When MgIn8 (I4/mmm) is calculated with PET-OMAD-S (machine-learned potential) (remark: doubtful: it relaxed to a cell whose proportions differ from the given one's by over 8%), the bulk modulus is 42 GPa.

We ran SCAN+rVV10 on the orthorhombic CrAsTe (1 0 0) surface (#29) (12.6 Å thick) (remark: doubtful: it includes the strain energy of another functional's geometry) and found that its surface energy is 0.88 J/m².

We ran r²SCAN+D3(BJ) on a sheet of In2S3 (Pbam) (1 layer) and found that its electron affinity is 4.30 eV.

When the neutral Hf vacancy (V_Hf) in cubic La2Hf3O9 (#197) (28-site supercell, all Δμ = 0 relative to the elemental phases) is calculated with GGA-PBEsol, the formation energy is 15.05 eV.

We ran MACE-MPA-0 (machine-learned potential) on the tetragonal Sc5CoNi4 (1 1 0) surface (#123) (6.6 Å thick) and found that its surface energy is 1.29 J/m².

We ran HSE06 on the tetragonal HfTi4C5 (1 0 0) surface (#87) (10.3 Å thick) and found that its density of states within about 0.2 eV of the Fermi level is 0.119 states/eV per atom.

We ran HSE06 on orthorhombic Ag4Au4Sn (#44) and found that its formation energy is -0.06 eV per atom.

We ran GGA-PBEsol on tetragonal Pt4Cu3Sn (#139) and found that its formation energy is -0.28 eV per atom.

We ran r²SCAN on Sn substituting for Bi in Y6CuBi2 (P31m) (1 in 6) and found that its lattice constant a is 8.382 Å, its lattice constant c is 4.197 Å, its mean distance from the doped site to its 9 nearest neighbours is 3.253 Å and its change in volume per atom is -0.335 %.

When a substitutional Cr impurity at the Sn site (Cr_Sn) in rock salt tin selenide (substitution level 1/16) is calculated with SevenNet-0 (machine-learned potential), the substitution energy is 0.52 eV.

When the orthorhombic ScWO4 (0 1 0) surface (#65) (6.9 Å thick) is calculated with HSE06 (remark: doubtful: it includes the strain energy of another functional's geometry), the surface energy is 0.74 J/m².

We ran MS0 on an isolated sheet of hexagonal GeI2 (germanium diiodide) (#186) (number of layers: 1) and found that its hole mass (harmonic mean over directions) is 0.825 m_e.

When the neutral Hg vacancy (V_Hg) (next to 4 Se) in monoclinic Cd2Hg2SSe3 (#6) (supercell of 32 atoms) is calculated with r²SCAN, the mean outward shift of the defect site's first shell of neighbours is -0.250 Å and the largest shift of a host atom is 0.274 Å.

When orthorhombic Pb5Se3Te2 (#71) is calculated with HISS+SOC, the calculated band gap is 0.16 eV.

We ran HSE12 on a substitutional Sc impurity at the Ta site (Sc_Ta) in orthorhombic TaNi5 (#65) (substitution level 1/6) and found that its density of states within about 0.4 eV of the Fermi level is 0.388 states/eV per atom.

We ran N12 on a substitutional Sb impurity at the Cd site (Sb_Cd) in monoclinic CdZn4SeTe4 (#8) (substitution level 1/5) (remark: doubtful: it includes the strain energy of another functional's geometry) and found that its substitution energy is 2.37 eV.